crystal, space group, case, functional, remark, result
LiNbO3-type MnSnO3, -, -, DFT (r2SCAN), not the ground state; doubtful, D(E) averaged from about 0.4 eV below to about 0.4 eV above EF 0.037 states/eV per atom; spin polarisation of the electronic states near the Fermi level 74.48 %
Ti3AlC2 MAX phase, -, uniaxially strained by -1.5% along [0001], WC, -, D(E) averaged from about 0.4 eV below to about 0.4 eV above EF 0.314 states/eV per atom; E_strain 2.570 meV/atom; σ_uniaxial (tensile > 0) -4.406 GPa
TiSiGe, Pnma, cell parameters taken from TiNiGe, DFT (PBEsol), -, D(E) averaged from about 0.4 eV below to about 0.4 eV above EF 0.392 states/eV per atom
BaFeO3, Pm-3m, ferromagnetic order, DFT (r2SCAN), -, D(E) averaged from about 0.4 eV below to about 0.4 eV above EF 0.159 states/eV per atom; spin polarisation of the electronic states near the Fermi level 35.05 %; maximum spin magnetic moment on a single atom 3.288 Bohr magnetons